NbSnS2Se2 (P-3m1, no. 164), substitutional Al on the Sn site (Al_{Sn}), 1/4 substitution / r2SCAN+D3(BJ) / lattice parameter along the a axis: 3.555 Å / lattice parameter c: 11.79 Å / average distance from the dopant site to its 6 nearest neighbors: 2.436 Å / ΔV/V (per-atom volumes): -3.962 %
Na2PdS2 (Cmc21, no. 36), substitutional Ca on the Na site (Ca_{Na}) (7-fold site), 1/12 substitution / DFT-r2SCAN / lattice parameter along the a axis: 3.578 Å / b lattice parameter: 10.24 Å / lattice parameter c: 10.93 Å / average distance from the dopant site to its 7 nearest neighbors: 2.884 Å / ΔV/V (per-atom volumes): 0.462 %
W3GeSi5 (I4mm) / DFT-r2SCAN / lattice parameter along the a axis: 3.231 Å / lattice parameter c: 23.61 Å / density: 10.31 g cm⁻³ / average nearest-neighbour interatomic distance: 2.590 Å / minimum interatomic distance: 2.561 Å
Mg2Zn3Se4Te (R3m, no. 160) / DFT-HSE06 / lattice parameter along the a axis: 4.156 Å / lattice parameter c: 51.50 Å / density: 4.450 g cm⁻³ / average nearest-neighbour interatomic distance: 2.515 Å / minimum interatomic distance: 2.465 Å
AgAuS (P21/m, no. 11), substitutional P on the S site (P_{S}), 1/12 substitution / r2SCAN+D3(BJ) / lattice parameter along the a axis: 4.038 Å / b lattice parameter: 6.159 Å / lattice parameter c: 5.795 Å / average distance from the dopant site to its 4 nearest neighbors: 2.410 Å / ΔV/V (per-atom volumes): -1.982 %
TiTa4Mn5 (P4/mmm) / DFT-PBEsol / lattice parameter along the a axis: 3.013 Å / lattice parameter c: 15.02 Å / density: 12.74 g cm⁻³ / average nearest-neighbour interatomic distance: 2.597 Å / minimum interatomic distance: 2.586 Å
rock-salt zirconium nitride / DFT-r2SCAN / lattice parameter along the a axis: 4.588 Å / density: 7.238 g cm⁻³ / average nearest-neighbour interatomic distance: 2.294 Å / minimum interatomic distance: 2.294 Å; vs measured: a = 4.567 Å (NaCl type), density = 7.35 g/cm³ (cubic, theoretical density)
SbTeSe (C2/m) / DFT-r2SCAN / lattice parameter along the a axis: 14.46 Å / b lattice parameter: 4.223 Å / lattice parameter c: 6.897 Å
Hf3ZrC2N2 (P4mm, no. 99) / DFT-PBEsol / lattice parameter along the a axis: 3.225 Å / lattice parameter c: 9.156 Å
Cd5Hg2S6Se (Imm2, no. 44) / DFT-r2SCAN / lattice parameter along the a axis: 4.194 Å / b lattice parameter: 4.195 Å / lattice parameter c: 41.44 Å
MgLu2TiO6 (P21/c, no. 14), substitutional Sc on the Ti site (Sc_{Ti}), 1/4 substitution / DFT-r2SCAN / lattice parameter along the a axis: 5.233 Å / b lattice parameter: 5.568 Å / lattice parameter c: 9.188 Å / average distance from the dopant site to its 6 nearest neighbors: 2.069 Å / ΔV/V (per-atom volumes): 1.417 %
CuAu-ordered CuInS2 (P-4m2), Zn substituting for In, 25% Zn / DFT-r2SCAN / lattice parameter along the a axis: 3.873 Å / lattice parameter c: 5.470 Å / average distance from the dopant site to its 4 nearest neighbors: 2.354 Å / ΔV/V (per-atom volumes): -3.314 %